Computed values

ZnAlPSe [R3m], Co on Al's site / r2SCAN, against HSE06's band edges / donor ionization energy 2.41 eV / acceptor transition level relative to the valence band maximum 0.70 eV / ionisation energy of the defect's deepest level with respect to the closer band edge 0.70 eV
Bi2O2Te [I4/mmm], interstitial Ag / a hydrogen-like model (on r2SCAN's band mass) (remark: a hydrogen-like estimate) / donor ionization energy 0.00 eV / ionisation energy of the defect's deepest level with respect to the closer band edge 0.00 eV
HgMgSi2As4 [I-4, No. 82], aluminum on the silicon site / r2SCAN, against HSE06's band edges / donor ionization energy 1.42 eV / acceptor transition level relative to the valence band maximum 0.06 eV / ionisation energy of the defect's deepest level with respect to the closer band edge 0.06 eV
CuAu-ordered InGaP2 [P-4m2], Cr on In's site / r2SCAN, against HSE06's band edges / donor ionization energy 1.37 eV / acceptor transition level relative to the valence band maximum 1.04 eV / ionisation energy of the defect's deepest level with respect to the closer band edge 0.71 eV
K2Zn2O3 [P21/c], interstitial H / a hydrogen-like model (on r2SCAN's band mass) (remark: a hydrogen-like estimate) / donor ionization energy 0.04 eV / ionisation energy of the defect's deepest level with respect to the closer band edge 0.04 eV
Mo2Ba3O9 [R-3c, No. 167], rubidium on the barium site / r2SCAN, against HSE06's band edges / donor ionization energy 3.46 eV / acceptor transition level relative to the valence band maximum 0.92 eV / ionisation energy of the defect's deepest level with respect to the closer band edge 0.92 eV
Bi3O2Se3 [I4/mmm, No. 139], chlorine interstitial defect / r2SCAN+rVV10, against HSE06's band edges / donor ionization energy 0.19 eV / acceptor transition level relative to the valence band maximum 0.70 eV / ionisation energy of the defect's deepest level with respect to the closer band edge 0.19 eV
Ag2MgSiSe2S2 [C2], Al on Mg's site / r2SCAN, against HSE06's band edges / donor ionization energy 0.16 eV / ionisation energy of the defect's deepest level with respect to the closer band edge 0.16 eV